Formula  Symmetry  Method  Frequency of the lowest Γ-point optical mode (negative values denote imaginary frequencies) [cm⁻¹]
Ga3AlBP5  R3m  PBEsol  60.22